Computed values

According to PET-OMat-S (machine-learned potential), Ag4Cu2Ga (I4/mmm) has a lowest zone-center optical phonon frequency (negative if imaginary) of -50.26 1/cm.